Computed values

crystal & case & theory & remark & E$_m$(S_Rh–V_Rh) along [$\bar{1}$01] [eV] & E$_m$(S_Rh–V_Rh) along [1$\bar{2}$1] [eV] & migration energy of the S interstitial or interstitialcy along [$\bar{1}$01] [eV] & migration energy of the S interstitial or interstitialcy along [1$\bar{2}$1] [eV] \\
\hline
S diffusion along the coincidence interface of Rh(111) with TiN(001) & matched at 16:11 surface cells, rotated by 4.3°, TiN strained by 2.4% and -0.8% & r2SCAN meta-GGA & this method missed its lab check; an idealized interface & 1.18 & 1.18 & 1.40 & 1.40 \\